Calculated properties

At the hybrid DFT (HSE06) level, Sc4Hf3Zr3Co4 (P-1) (remark: doubtful: it includes the strain energy of another functional's geometry) shows an alloy formation enthalpy from the C2/m parent compounds Sc₂Zr₃Co₂ and Sc₂Hf₃Co₂ of -0.221 meV/atom.